First-principles data

wurtzite GaN (P63mc), As on N's site next to a vacancy of N, in its lowest form at each charge
functional: HSE06
remark: not checked against measurements
lowest principal elastic dipole moment at charge 0 (positive sign: defect expands the lattice): 13.1 eV
intermediate eigenvalue of the elastic dipole tensor in charge state 0 (positive for lattice expansion): 14.8 eV
largest principal value of the elastic dipole tensor in charge state 0 (positive for lattice expansion): 27.3 eV

β-Si3N4 (P63/m), Pt on Si's site, in its lowest form at each charge
functional: r²SCAN
remark: not checked against measurements
lowest principal elastic dipole moment at charge 0 (positive sign: defect expands the lattice): -1.7 eV
intermediate eigenvalue of the elastic dipole tensor in charge state 0 (positive for lattice expansion): 8.1 eV
largest principal value of the elastic dipole tensor in charge state 0 (positive for lattice expansion): 23.5 eV

HfO₂ (hafnium(IV) oxide) (No. 29), titanium–nitrogen complex (TiHf–NO), in its lowest form at each charge
functional: r²SCAN
remark: not checked against measurements
lowest principal elastic dipole moment at charge +3 and E_F = E_v (positive sign: defect expands the lattice): -4.4 eV
middle principal elastic dipole moment at charge +3, Fermi level at VBM (sign convention: positive expands the crystal): 0.5 eV
largest principal value of the elastic dipole tensor in charge state +3 with the Fermi level at the VBM (positive for lattice expansion): 9.4 eV

alpha-quartz silicon(IV) oxide (No. 154), interstitial silver (Agᵢ), in its lowest form at each charge
functional: DD-r²SCAN
remark: a doubtful state; not checked against measurements
lowest principal elastic dipole moment at charge -1 and E_F = E_v (positive sign: defect expands the lattice): 6.6 eV
middle principal elastic dipole moment at charge -1, Fermi level at VBM (sign convention: positive expands the crystal): 8.3 eV
largest principal value of the elastic dipole tensor in charge state -1 with the Fermi level at the VBM (positive for lattice expansion): 17.3 eV

α-Al2O3 (R-3c), interstitial Cu, in the lowest form on its migration path
functional: r²SCAN
remark: not checked against measurements
lowest principal elastic dipole moment at charge +1 and E_F = E_v (positive sign: defect expands the lattice): 11.5 eV
middle principal elastic dipole moment at charge +1, Fermi level at VBM (sign convention: positive expands the crystal): 11.5 eV
largest principal value of the elastic dipole tensor in charge state +1 with the Fermi level at the VBM (positive for lattice expansion): 28.3 eV

3C-carborundum, nickel substituting for silicon (NiSi), in its lowest form at each charge
functional: DD-r²SCAN
remark: not checked against measurements
lowest principal elastic dipole moment at charge +1 and E_F = E_v (positive sign: defect expands the lattice): -1.7 eV
middle principal elastic dipole moment at charge +1, Fermi level at VBM (sign convention: positive expands the crystal): -1.7 eV
largest principal value of the elastic dipole tensor in charge state +1 with the Fermi level at the VBM (positive for lattice expansion): 6.4 eV

c-elemental silicon, iron–boron complex (Feᵢ–B_{Si}), in its lowest form at each charge
functional: HSE06
lowest principal elastic dipole moment at charge +1 and E_F = E_v (positive sign: defect expands the lattice): -8.2 eV
middle principal elastic dipole moment at charge +1, Fermi level at VBM (sign convention: positive expands the crystal): -4.7 eV
largest principal value of the elastic dipole tensor in charge state +1 with the Fermi level at the VBM (positive for lattice expansion): -4.5 eV

m-zirconium(IV) oxide, aluminum substituting for zirconium (AlZr), in its lowest form at each charge
functional: DD-r²SCAN
remark: not checked against measurements
lowest principal elastic dipole moment at charge -1 and E_F = E_v (positive sign: defect expands the lattice): -15.8 eV
middle principal elastic dipole moment at charge -1, Fermi level at VBM (sign convention: positive expands the crystal): -4.7 eV
largest principal value of the elastic dipole tensor in charge state -1 with the Fermi level at the VBM (positive for lattice expansion): -1.1 eV

InGaZnO4 (P2/m), Au on Ga's site, with its cations ordered, in its lowest form at each charge
functional: r²SCAN
remark: not checked against measurements
lowest principal elastic dipole moment at charge 0 (positive sign: defect expands the lattice): 6.2 eV
intermediate eigenvalue of the elastic dipole tensor in charge state 0 (positive for lattice expansion): 8.5 eV
largest principal value of the elastic dipole tensor in charge state 0 (positive for lattice expansion): 15.5 eV

zinc-blende ZnSe (F-43m), interstitial H, in its lowest form at each charge
functional: DD-r²SCAN
remark: not checked against measurements
lowest principal elastic dipole moment at charge -1 and E_F = E_v (positive sign: defect expands the lattice): 0.2 eV
middle principal elastic dipole moment at charge -1, Fermi level at VBM (sign convention: positive expands the crystal): 2.0 eV
largest principal value of the elastic dipole tensor in charge state -1 with the Fermi level at the VBM (positive for lattice expansion): 2.8 eV

C (carbon) (No. 227), zinc on a lattice site (ZnC), in its lowest form at each charge
functional: HSE06
remark: the spin is unsure
lowest principal elastic dipole moment at charge 0 (positive sign: defect expands the lattice): 25.0 eV
intermediate eigenvalue of the elastic dipole tensor in charge state 0 (positive for lattice expansion): 25.3 eV
largest principal value of the elastic dipole tensor in charge state 0 (positive for lattice expansion): 37.5 eV

wurtzite aluminium nitride (No. 186), hydrogen–germanium complex (Hᵢ–Ge_{Al}), in its lowest form at each charge
functional: r²SCAN
remark: the pair may not be bound; not checked against measurements
lowest principal elastic dipole moment at charge +2 and E_F = E_v (positive sign: defect expands the lattice): 1.4 eV
middle principal elastic dipole moment at charge +2, Fermi level at VBM (sign convention: positive expands the crystal): 1.4 eV
largest principal value of the elastic dipole tensor in charge state +2 with the Fermi level at the VBM (positive for lattice expansion): 21.5 eV

c-diindium trioxide, interstitial sulfur (Sᵢ), in the lowest form on its migration path
functional: HSE06
remark: a rival form or path lies close; not checked against measurements
lowest principal elastic dipole moment at charge +2 and E_F = E_v (positive sign: defect expands the lattice): 14.1 eV
middle principal elastic dipole moment at charge +2, Fermi level at VBM (sign convention: positive expands the crystal): 23.4 eV
largest principal value of the elastic dipole tensor in charge state +2 with the Fermi level at the VBM (positive for lattice expansion): 28.0 eV